| crystal | system | method | remark | change in work function on coating [eV] |
|---|---|---|---|---|
| pristine Ta(110) | ordered monolayer of the phosphonic acid C6H6F9O3P (R-PO(OH)2 → RPO3H* + ½ H2, R = 1H,1H,2H,2H-perfluorohexyl), 3.72 molecules per square nanometre, with 2 in the computational cell | optB88-vdW on rev-vdW-DF2 geometries | this kind of calculation missed its lab check; such changes were mostly too negative; noisy by about 0.05 eV | -0.35 |